First-principles data

Q: What does PBEsol ΔSCF on HSE06 geometries give for an O atom (bonded to 3 Si at 1.77 to 1.82 Å; 4.4 Å from the defect's centre; at the Si/SiO2 interface at the channel's lower face) at an O vacancy (charge +2; 2.3 Å into the amorphous SiO2 from the SiO2/Hf0.5Zr0.5O2 interface nearest the channel's lower face) in a stack of Hf0.5Zr0.5O2-on-SiO2 dielectric stack on the (001) surface of silicon (remark: atoms' shifts narrowly missed their lab check; one small model of the interface; includes a wider rearrangement of the stack; atoms move off their sites)?
A: The O 1s chemical shift relative to the same atom in the absence of the defect is 1.90 eV, the O 1s chemical shift due to initial-state effects, relative to the same atom in the defect-free system is 2.04 eV and the final-state (screening) contribution to the O 1s binding energy shift relative to the same atom in the defect-free structure is -0.14 eV.